When SrCr₂(SeO₃)₄ [P2/m] is calculated with r2SCAN+U, the V_zz(Sr) is 2.59 ×10²¹ V/m², the EFG asymmetry parameter η at the Sr site is 0.91, the magnitude of C_Q(Sr) is 19.1 MHz and the highest Sr NQR frequency is 2.96 MHz.

We ran r2SCAN+U on TlAcMn₂O₆ [Imm2] and found that its Tl 6s electron count per atom (filled states) is 1.0, its thallium 6s band centre (filled states only, Fermi level at zero) is -5.82 eV, its Tl 6p electron count per atom (filled states) is 0.7, its thallium 6p band centre (filled states only, Fermi level at zero) is -4.30 eV, its Mn 3d electron count per atom (filled states) is 4.9 and its manganese 3d band centre (filled states only, Fermi level at zero) is -4.39 eV.

When ScRhGaAl₄ [P4/mmm] is calculated with DFT-r2SCAN, the interband ε_2 at 3 eV is 16 and the interband ε_2 at 5 eV is 11.

When Y₄CAsS₂ [I4/mmm] is calculated with DFT-r2SCAN, the unscreened Drude plasma energy is 3.68 eV, the unscreened plasma energy (minimum over polarisation directions) is 3.56 eV, the lowest plasmon energy ħω_pl is 17.21 eV, the opaque-surface solar absorptance α_sol is 65 %, the luminous transmittance of a 10 nm thick film is 53 % and the width of the energy range where the principal components of Re ε differ in sign is 0.00 eV.